Simulation summary

PBE0-D3(BJ) run on gas-phase reaction RhCp(CO)(thf) → RhCp(CO) + THF, thf: tetrahydrofuran finished: Rh-O bond length to the leaving ligand in the reactant = 2.154 Å, summed Wiberg-Mayer bond order to the departing ligand = 0.24, relaxed force constant of the dissociating bond = 108 N/m, QTAIM charge of the leaving ligand in the reactant = 0.08 e, non-ZPE-corrected dissociation energy to fragments in their unrelaxed geometries = 102 kJ/mol